First-principles data

Within PBE, a (1 1 0)-oriented surface of B2 RuSc (6.8 Å thick film) is found to have an electronic DOS in a window of about ±0.2 eV centered on the Fermi energy of 1.216 states/eV per atom.
Within LDA, a (11-20)-oriented surface of layered MoLiO2 [#166] (8.3 Å thick film) is found to have an electronic DOS in a window of about ±0.2 eV centered on the Fermi energy of 0.322 states/eV per atom.
intermetallic MnFePdNi [#99] was studied in PBEsol, where its electronic DOS in a window of about ±0.2 eV centered on the Fermi energy equals 0.724 states/eV per atom, its mean Fermi velocity ⟨v_F⟩ equals 3.485 10⁵ m/s, its spin polarisation near the Fermi level equals -46.16 % and its maximum spin magnetic moment on a single atom equals 3.345 μB.
Within r2SCAN, a (0 0 1)-oriented surface of W2MoSi6 (tungsten molybdenum silicide) [#71] (14.5 Å thick film) is found to have an electronic DOS in a window of about ±0.2 eV centered on the Fermi energy of 0.409 states/eV per atom.
A (1 1 0)-oriented surface of MoSi2-type ZnTi2 [#139] (10.6 Å thick film) was studied in RPBE, where its electronic DOS in a window of about ±0.2 eV centered on the Fermi energy equals 1.339 states/eV per atom.
Within LDA, a (11-20)-oriented surface of alpha-MoB2 [#191] (13.6 Å thick film) is found to have an electronic DOS in a window of about ±0.2 eV centered on the Fermi energy of 0.536 states/eV per atom.
Within LDA, SnTiSSe3 [#6] is found to have an electronic DOS in a window of about ±0.2 eV centered on the Fermi energy of 0.288 states/eV per atom.
Within r2SCAN, a (11-20)-oriented surface of NaSn2As2 (sodium tin arsenide) [#166] (8.1 Å thick film) is found to have an electronic DOS in a window of about ±0.2 eV centered on the Fermi energy of 0.516 states/eV per atom.
Within r2SCAN, a (1 1 0)-oriented surface of Sc2CN [#123] (9.2 Å thick film) is found to have an electronic DOS in a window of about ±0.2 eV centered on the Fermi energy of 0.483 states/eV per atom.
A thin (001)-oriented layer of intermetallic Nb3Au2 (roughly 8 Å in thickness, outermost Au sites occupied by Cd) was studied in PBEsol, where its electronic DOS in a window of about ±0.2 eV centered on the Fermi energy equals 0.914 states/eV per atom.
Within PBEsol, the (001) surface of AuSb2 [Pa-3] (6.7 Å film) is found to have an electronic DOS in a window of about ±0.2 eV centered on the Fermi energy of 0.620 states/eV per atom.
Within PBEsol, the (11-20) surface of IrCoSi4 [R-3m] (5.8 Å film) is found to have an electronic DOS in a window of about ±0.2 eV centered on the Fermi energy of 0.524 states/eV per atom.